r²SCAN run on cadmium ferrite (CdFe2O4) in #141, neutral O self-interstitial (O_i), 28-atom host supercell finished: net spin magnetisation per cell = 0.000 μB, highest spin moment of any atom = 4.032 μB
GAM run on ScGaAlN3 in P63mc, C substituting for N (next to 3 Al and 1 Sc), 1 in 18 finished: net spin magnetisation per cell = 1 μB, highest spin moment of any atom = 0.399 μB
GGA-PBEsol run on Al3 Ga2 In3 P8 in #6, neutral P self-interstitial (P_i), 32-atom host supercell (remark: doubtful) finished: net spin magnetisation per cell = 0.995 μB, highest spin moment of any atom = 0.162 μB
r²SCAN run on Ga8P3As5 in P2, neutral As interstitial, 32-atom cell finished: net spin magnetisation per cell = 1 μB, highest spin moment of any atom = 0.169 μB
HLE17 run on CuPN2 in I-42d, Mo substituting for P, 25% Mo finished: net spin magnetisation per cell = 1.001 μB
r²SCAN run on O6 Pb1 Sn1 Ti2 in #38, neutral H interstitial (H_i), 30-atom host supercell (remark: doubtful) finished: net spin magnetisation per cell = 0.013 μB, highest spin moment of any atom = 0.073 μB
r2SCAN+D3(BJ) run on Sn3GeO8 in Cm, neutral Ge interstitial, 36-atom cell (remark: doubtful: the moment doesn't fit the electron count, so bands are partly filled on this k-mesh) finished: net spin magnetisation per cell = 0.741 μB, highest spin moment of any atom = 0.161 μB
optB88-vdW run on Ca1 Fe1 O5 Sb1 in #15, Mn-on-Fe substitution (Mn_Fe), on 1 of 4 sublattice sites finished: net spin magnetisation per cell = 1 μB, highest spin moment of any atom = 3.850 μB
SOGGA run on Cd4 Hg1 Se6 Zn1 in #156, Ag-on-Cd substitution (Ag_Cd) (site 3 of 4), on 1 of 16 sublattice sites (remark: doubtful: the moment doesn't fit the electron count, so bands are partly filled on this k-mesh) finished: net spin magnetisation per cell = 0.554 μB, highest spin moment of any atom = 0.066 μB
GGA-PBEsol run on θ-manganese mononitride in #139, vanadium-on-Mn substitution, on 1 of 16 sublattice sites (remark: doubtful) finished: net spin magnetisation per cell = 1.61 μB
r2SCAN+rVV10 run on alpha-gallium(III) oxide, Cd-on-Ga substitution (Cd_Ga), on 1 of 28 sublattice sites finished: net spin magnetisation per cell = 1 μB, highest spin moment of any atom = 0.114 μB
DFT-LDA run on ReI3 in P21/m, W substituting for Re (7-fold site), 1 in 6 finished: net spin magnetisation per cell = 0.923 μB, highest spin moment of any atom = 0.245 μB
BEEF-vdW run on beta-indium monoselenide, Nb-on-Se substitution (Nb_Se), on 1 of 16 sublattice sites finished: net spin magnetisation per cell = 0.997 μB, highest spin moment of any atom = 0.671 μB
PBEsol+SOC run on C6 Co1 Cs2 Li1 N6 in #225, neutral N-on-C antisite (N_C), 32-atom host supercell finished: net spin magnetisation per cell = 1 μB, highest spin moment of any atom = 0.640 μB, largest absolute orbital contribution to an atom's magnetic moment = 0.038 μB
r²SCAN run on LiNbO2 in P63/mmc, Ag substituting for Nb, 1 in 8 finished: net spin magnetisation per cell = 2 μB, highest spin moment of any atom = 0.279 μB
vdW-DF-cx run on nickel orthovanadate (Ni3V2O8) in #64, Cu-on-Ni substitution (Cu_Ni) (site 2 of 2), on 1 of 6 sublattice sites (remark: doubtful: the moment doesn't fit the electron count, so bands are partly filled on this k-mesh) finished: net spin magnetisation per cell = 10.87 μB, highest spin moment of any atom = 1.509 μB
TM run on O9 Sc4 Sr3 in #146, K-on-Sr substitution (K_Sr) (site 3 of 3), on 1 of 6 sublattice sites finished: net spin magnetisation per cell = 0.998 μB, highest spin moment of any atom = 0.194 μB
mBJ run on Ge4 O9 Sn1 in #5, neutral Cu interstitial (Cu_i), 28-atom host supercell finished: net spin magnetisation per cell = 1 μB, highest spin moment of any atom = 0.185 μB
r2SCAN+D4 run on Br1 C1 Cl1 N2 Sr2 in #8, Ga-on-C substitution (Ga_C), Ga doping level: 25% finished: net spin magnetisation per cell = 1 μB, highest spin moment of any atom = 0.482 μB
r2SCAN+D3(BJ) run on paratellurite (tellurium dioxide), Ga-on-Te substitution (Ga_Te), on 1 of 8 sublattice sites finished: net spin magnetisation per cell = 0.984 μB, highest spin moment of any atom = 0.104 μB
r2SCAN+rVV10 run on Cr1 La1 O8 P2 in #147, Ge-on-P substitution (Ge_P), on 1 of 6 sublattice sites finished: net spin magnetisation per cell = 8 μB, highest spin moment of any atom = 2.340 μB
r²SCAN run on Sn2GeSi3N8 in R3m, Bi substituting for Sn (4-fold site), 1 in 4 finished: net spin magnetisation per cell = 0.952 μB, highest spin moment of any atom = 0.299 μB
r2SCAN+rVV10 run on Zr2Sn2S3Se5 in P3m1, As substituting for Se (site 2 of 5), 1 in 20 (remark: doubtful: the moment doesn't fit the electron count, so bands are partly filled on this k-mesh) finished: net spin magnetisation per cell = 0.556 μB, highest spin moment of any atom = 0.145 μB
GGA-PBEsol run on Ca3 Mn1 O6 Zn1 in #167, Cu-on-Zn substitution (Cu_Zn), on 1 of 4 sublattice sites (remark: not the ground state) finished: net spin magnetisation per cell = 11 μB, highest spin moment of any atom = 2.470 μB
r²SCAN run on As1 Ba1 O6 V1 in #149, neutral Li interstitial (Li_i), 27-atom host supercell finished: net spin magnetisation per cell = 1 μB, highest spin moment of any atom = 0.311 μB
N12 run on chalcopyrite silver aluminium telluride, Ta-on-Al substitution (Ta_Al), on 1 of 8 sublattice sites finished: net spin magnetisation per cell = 1.949 μB, highest spin moment of any atom = 1.073 μB
BEEF-vdW run on Al2 Ru1 in #139, vanadium-on-Al substitution, on 1 of 18 sublattice sites (remark: doubtful: the moment doesn't fit the electron count, so bands are partly filled on this k-mesh) finished: net spin magnetisation per cell = 2.296 μB, highest spin moment of any atom = 1.419 μB
GGA-PBEsol run on Bi4 O11 Ta2 in #2, Ge-on-Bi substitution (Ge_Bi) (site 3 of 4), on 1 of 8 sublattice sites finished: net spin magnetisation per cell = 1 μB, highest spin moment of any atom = 0.188 μB
WC run on Pb3Hf2SnO9 in P3m1, Au substituting for Pb (site 3 of 3), 1 in 9 finished: net spin magnetisation per cell = 1 μB, highest spin moment of any atom = 0.440 μB
optPBE-vdW run on tantalum tetratelluride (TaTe4) in #66, Cr-on-Ta substitution (Cr_Ta), on 1 of 8 sublattice sites (remark: doubtful: the moment doesn't fit the electron count, so bands are partly filled on this k-mesh) finished: net spin magnetisation per cell = 1.172 μB, highest spin moment of any atom = 1.023 μB
DFT-LDA run on β-Ge3N4 in P63/m, Re substituting for Ge, 1 in 18 finished: net spin magnetisation per cell = 1 μB, highest spin moment of any atom = 0.324 μB
GGA-PBEsol run on Cd6SSeTe4 in P3m1, neutral Cd vacancy (site 6 of 6), 36-atom cell (remark: doubtful: the moment doesn't fit the electron count, so bands are partly filled on this k-mesh) finished: net spin magnetisation per cell = 0.860 μB, highest spin moment of any atom = 0.099 μB